DFT results

| Compound | Space group | Case | Functional | Remark | Result |
|---|---|---|---|---|---|
| FePt2Hg | P4/mmm | neutral Hg vacancy, 32-atom cell | PBE | doubtful | net spin magnetisation per cell 29.45 Bohr magnetons |
| trigonal InAlPSb | P3m1, No. 156 | neutral phosphorus antisite on the aluminum site (P_Al), supercell size: 36 atoms | PBEsol | doubtful | net spin magnetisation per cell 0.220 Bohr magnetons; highest spin magnetic moment among all atomic sites 0.020 Bohr magnetons |